DFT results

La$_2$BiAs (space group No. 194) was studied in r²SCAN+rVV10, where its La–As nearest-neighbor distance equals 3.11 Å and its La–Bi nearest-neighbor distance equals 3.33 Å.

Within r²SCAN, Mo$_5$Al$_{22}$ (space group No. 43) is found to have a Mo–Al nearest-neighbor distance of 2.62 Å and a distance between nearest aluminum atoms of 2.63 Å.

Within r²SCAN+rVV10, C$_{13}$H$_{13}$Cl$_4$N$_2$OSb (space group No. 2) is found to have a Sb–Cl nearest-neighbor distance of 2.43 Å.

Mg4Ir2InSn (space group P-6m2) was studied in r²SCAN, where its Ir–In nearest-neighbor distance equals 2.64 Å, its Ir–Sn nearest-neighbor distance equals 2.64 Å and its Mg–Ir nearest-neighbor distance equals 2.74 Å.